Computed values

crystal  symmetry  system  functional  remark  relaxation volume in charge state 0 [Å³]  formation energy sensitivity to equibiaxial tensile strain in the (001) plane for the defect with charge 0, ∂E$_{form}$/∂ε [meV/%]  dE_f/dε for uniaxial stress ∥ [100] (ε > 0 in tension, q = 0, min. over orientations) [meV/%]  strain sensitivity of the defect formation energy under [100] uniaxial tensile stress, signed maximum over orientations (q = 0) [meV/%]
4H-SiC  P63mc  In on Si's site, in its lowest form at each charge  DFT-r2SCAN  not checked against measurements  10.4  -236  -140  -71